Simulation summary

When N impurity at the fcc Rh Σ9 (221)[1-10] symmetric tilt GB (interstitial dopant, areal concentration 4.62×10¹⁸ m⁻²) is calculated with PBEsol + Landauer transport (remark: the same calculation in r2SCAN missed its lab check on pure metals' clean boundaries; may not be converged), the specific resistance added to the clean boundary's is 0.144 fΩ m², the specific resistance is 0.552 fΩ m², the mean electron reflection probability is 55.3 % and the Landauer conductance per area is 1.003 ×10¹⁵ S/m².
We ran LAK + Landauer transport on Mo substituting for Si at the (011) twin boundary in C54 TiSi2 (0.88 solute atoms per nm², with a the shortest axis and c the longest) (remark: the same calculation in r2SCAN missed its lab check on pure metals' clean boundaries; may not be converged) and found that its specific resistance added to the clean boundary's is 0.257 fΩ m², its specific resistance is 1.07 fΩ m², its mean electron reflection probability is 39.7 % and its Landauer conductance per area is 0.3709 ×10¹⁵ S/m².
When fcc-Cu bicrystal with interstitial C at the asymmetric Σ27 (1 -4 1)/(-11 -4 5) interface, 35.4° misorientation (site ranked 3 of 65 by stability with a machine-learned interatomic potential (1 = most stable), 1.23 solute atoms/nm²) is calculated with LAK + Landauer transport (remark: the same calculation in r2SCAN missed its lab check on pure metals' clean boundaries), the specific resistance added to the clean boundary's is 0.108 fΩ m², the specific resistance is 0.279 fΩ m², the mean electron reflection probability is 24.0 % and the Landauer conductance per area is 0.8580 ×10¹⁵ S/m².
When bcc Mo Σ17 (1 -5 5)/(-7 -1 1) asymmetric grain boundary (61.9°) with interstitial O (site ranked 57 of 60 by stability with a machine-learned interatomic potential (1 = most stable), 0.71 solute atoms/nm²) is calculated with PBEsol + Landauer transport (remark: the same calculation in r2SCAN missed its lab check on pure metals' clean boundaries), the specific resistance added to the clean boundary's is 0.046 fΩ m², the specific resistance is 0.944 fΩ m², the mean electron reflection probability (incident from the (1 -5 5) grain) is 52.8 %, the mean electron reflection probability (incident from the (-7 -1 1) grain) is 55.2 % and the Landauer conductance per area is 0.5719 ×10¹⁵ S/m².
When Co at the Σ5 (210)[001] symmetric tilt grain boundary in fcc Ir (substituting for Ir, 1.21 solute atoms per nm²) is calculated with LDA + Landauer transport (remark: the same calculation in r2SCAN missed its lab check on pure metals' clean boundaries; what a magnetic solute adds depends strongly on the functional; may not be converged), the specific resistance added to the clean boundary's is 0.031 fΩ m², the specific resistance is 0.475 fΩ m², the mean electron reflection probability is 49.6 % and the Landauer conductance per area is 1.045 ×10¹⁵ S/m².
We ran PBEsol + Landauer transport on the CsCl-type RuAl Σ3 (111)[1-10] symmetric tilt boundary with interstitial C (solute coverage 1.62 atoms/nm²) (remark: the same calculation in r2SCAN missed its lab check on pure metals' clean boundaries; the solute hardly binds there; the solute's site lies off the boundary plane; may not be converged) and found that its specific resistance added to the clean boundary's is -0.030 fΩ m², its specific resistance is 1.47 fΩ m², its mean electron reflection probability is 67.1 % and its Landauer conductance per area is 0.4563 ×10¹⁵ S/m².
When molybdenum substituted on the Cu sublattice at the symmetric (101)[010] tilt grain boundary in θ-CuAl2 (solute coverage 1.08 atoms/nm²) is calculated with LAK + Landauer transport (remark: the same calculation in r2SCAN missed its lab check on pure metals' clean boundaries; a lower structure of the clean boundary exists; may not be converged), the specific resistance added to the clean boundary's is 0.297 fΩ m², the specific resistance is 0.974 fΩ m², the mean electron reflection probability is 48.3 % and the Landauer conductance per area is 0.4955 ×10¹⁵ S/m².
When nickel substituted for silicon at the (110) twin boundary in MnP-structured NiSi (solute coverage 1.47 atoms/nm²) is calculated with PBEsol + Landauer transport (remark: the same calculation in r2SCAN missed its lab check on pure metals' clean boundaries; may not be converged), the specific resistance added to the clean boundary's is 0.13 fΩ m², the specific resistance is 1.28 fΩ m², the mean electron reflection probability is 44.1 % and the Landauer conductance per area is 0.3452 ×10¹⁵ S/m².
When Si at a (10-13)[1-210] STGB in hcp Ru (substitutional at Ru site, 4.5 solute atoms/nm²) is calculated with PBEsol + Landauer transport (remark: the same calculation in r2SCAN missed its lab check on pure metals' clean boundaries; may not be converged), the specific resistance added to the clean boundary's is 0.338 fΩ m², the specific resistance is 0.658 fΩ m², the mean electron reflection probability is 53.5 % and the Landauer conductance per area is 0.8137 ×10¹⁵ S/m².
When solute O at the asymmetric Σ75 (3 -4 0)/(2 -11 10) interface between two CsCl-type NiAl grains misoriented by 52.2° (lowest-energy configuration found, 1.63 solute atoms/nm²) is calculated with r2SCAN + Landauer transport (remark: this method missed its lab check on pure metals' clean boundaries; the solute changed the boundary's structure; a lower structure may exist; may depend on the cell's size; may not be converged), the specific resistance added to the clean boundary's is 0.152 fΩ m², the specific resistance is 0.875 fΩ m², the mean electron reflection probability (incident from the (3 -4 0) grain) is 47.2 %, the mean electron reflection probability (incident from the (2 -11 10) grain) is 47.6 % and the Landauer conductance per area is 0.5420 ×10¹⁵ S/m².
When Co-decorated Σ3 (111)[1-10] STGB of BCC W (interstitial dopant, areal concentration 2.87×10¹⁸ m⁻²) is calculated with PBEsol + Landauer transport (remark: the same calculation in r2SCAN missed its lab check on pure metals' clean boundaries; may not be converged), the specific resistance added to the clean boundary's is -0.38 fΩ m², the specific resistance is 1.03 fΩ m², the mean electron reflection probability is 48.9 % and the Landauer conductance per area is 0.4747 ×10¹⁵ S/m².
We ran r2SCAN + Landauer transport on interstitial F at the Σ9 (221)[1-10] symmetric tilt grain boundary in fluorite CoSi2 (solute coverage 0.79 atoms/nm²) (remark: this method missed its lab check on pure metals' clean boundaries; the solute changed the boundary's structure; may not be converged) and found that its specific resistance added to the clean boundary's is 0.41 fΩ m², its specific resistance is 2.39 fΩ m², its mean electron reflection probability is 66.0 % and its Landauer conductance per area is 0.2760 ×10¹⁵ S/m².